## Ag(001) on NaF(001) (rock salt structure)
r2SCAN+rVV10 with HSE06 band edges results
electron barrier: 4.03 eV

## Ti5Si3/InP(110) interface
r2SCAN with HSE06 band edges results
remark: this method failed a lab check: a barrier's change between two contacts on one III–V crystal; this method failed a lab check: a barrier's change between two nitrides or other such compounds on Si or Ge
electron barrier: 0.19 eV
hole barrier: 1.14 eV

## TiPdGe/β-Ga2O3(100) interface
r2SCAN with HSE06 band edges results
remark: this method failed its lab check
electron barrier: 0.04 eV
hole barrier: 4.14 eV

## P63/mmc Ti3Al(10-10) on C2/c Ta2O5(100)
r2SCAN+rVV10 with HSE06 band edges results
remark: this method failed a lab check: a barrier's change between two metals on one substrate
electron barrier: 0.47 eV
hole barrier: 4.21 eV

## HfTe2 contact to ML WSSe (S side down)
r2SCAN+rVV10 with HSE06 band edges results
remark: this method failed a lab check: a barrier's change between two contacts, against spectra
electron barrier: 0.845 eV
hole barrier: 1.085 eV

## PdGe on CdS(000-1)
r2SCAN with HSE06 band edges results
remark: this method failed a lab check: a barrier's change between two contacts on one III–V crystal; this method failed a lab check: a barrier's change between two nitrides or other such compounds on Si or Ge
electron barrier: 0.32 eV
hole barrier: 1.84 eV

## monolayer α-In2Se3 (tetrahedral In down) on 1T-TaSe2
r2SCAN+rVV10 with HSE06 band edges results
remark: this method failed a lab check: a barrier's change between two contacts, against spectra
electron barrier: 0.79 eV
hole barrier: 0.748 eV

## Eu on Ge(110)
r2SCAN with HSE06 band edges results
electron barrier: 0.75 eV
hole barrier: -0.09 eV

## monolayer phosphorene on Ru(10-10)
r2SCAN+rVV10 with HSE06 band edges results
remark: the sheet didn't stay whole; this method failed a lab check: a barrier's change between two contacts, against spectra
electron barrier: 0.548 eV
hole barrier: 0.969 eV

## Au(001) on Al-ended LiAlO2(101) (γ-LiAlO2 structure)
r2SCAN+rVV10 with HSE06 band edges results
electron barrier: 3.81 eV

## K(110)/MgO(110) stack
r2SCAN+rVV10 with HSE06 band edges results
electron barrier: 2.57 eV

## Co2Si/InAlAs2(001) interface
r2SCAN with HSE06 band edges results
remark: this method failed a lab check: a barrier's change between two contacts on one III–V crystal; this method failed a lab check: a barrier's change between two nitrides or other such compounds on Si or Ge
electron barrier: 0.63 eV
hole barrier: 0.73 eV